{"formula": "Pb2SeTe", "sg": "No. 123", "xc": "PET-OMAD-S (machine-learned potential)", "min. optical phonon freq. at Γ (imag. as negative) [1/cm]": -34.92}
{"formula": "Al5P3As2", "sg": "No. 160", "case": "-1% axial strain in the [0001] direction", "xc": "GGA-PBE", "energy relative to the unstrained structure [meV per atom]": 0.938, "uniaxial tensile stress (negative in compression) [GPa]": -1.371}
{"formula": "HfSi2O6", "sg": "No. 21", "case": "+1.8% shear deformation between [100] and [010]", "xc": "HSE06@PBE", "computed band gap [eV]": 6.75}
{"formula": "Cu2Na3F5", "sg": "No. 139", "xc": "GGA-PBEsol", "enthalpy of formation [eV per atom]": -1.92}